Computed values

| Formula | Space group | Case | Method | Quadrupole coupling constant C_Q(²⁷Al) [MHz] | Spin density integrated over the atom's Voronoi cell [electrons] |
|---|---|---|---|---|---|
| wurtzite AlN | P63mc | C on N's site next to Sc on Al's site, charge 0, spin 1/2, about C3v symmetry, nucleus: Al with 4 N at 1.88 to 1.89 Å, 4.24 Å from the atom with the most spin, mean of 6 alike | PBEsol on HSE06 geometries | 1.36 | 0.003 |
| alpha-aluminum(III) oxide | - | Pb on the Al site, charge 0, spin 1/2, about C3 symmetry, nucleus: Al with 6 O at 1.82 to 1.99 Å, 2.95 Å from the atom with the most spin, mean of 3 alike | PBEsol on HSE06 geometries | -2.93 | -0.001 |